First-principles data

With SCAN+rVV10, we obtain for VPt₃Se₆Te₂ (space group P3m1, No. 156) a net spin moment of 0.13 μB per atom.